Simulation summary

| Compound | Space group | Case | Functional | Remark | Result |
|---|---|---|---|---|---|
| InPS3 | C2/m | on the lattice of AgPS3 | DFT-PBE | - | reciprocal of the direction-averaged inverse hole effective mass 1.059 m_e |
| Ti₂ZrHfO₈ | #6 | +1.5% uniaxial strain along [010] | DFT-PBEsol | - | reciprocal of the direction-averaged inverse hole effective mass 2.428 m_e; strain energy per atom 1.194 meV atom⁻¹; axial stress under uniaxial loading (tensile positive) 1.394 GPa |
| infinite-layer CuCaO₂ | - | +1.2% biaxial strain in the (001) plane | DFT (LDA) | - | cell volume per atom 11 A^3/atom |
| GaPbAg₄La₂ | #166 | +3.6% shear strain between [1-100] and [0001] | DFT (LDA) | - | average DOS within approximately ±0.2 eV of the Fermi level 0.303 states/eV per atom; strain energy per atom 0.465 meV atom⁻¹; σ_shear 0.333 GPa |
| TiHfCo₄Ge₄ | #65 | - | DFT-PBE | - | K_0 158 GPa |
| W₂CSi | #166 | - | DFT-PBE | - | theoretical energy gap 0.0 eV |
| B2 ZnAu | #221 | +2% biaxial strain in the (001) plane | PET-MAD-S 1.6 (machine-learned potential) | without LO-TO splitting | highest optical phonon frequency at Γ 133 cm-1 |
| AlBN₂ | #8 | +1.5% uniaxial strain along [010] | DFT-PBEsol | - | electron band mass 0.78 m_e |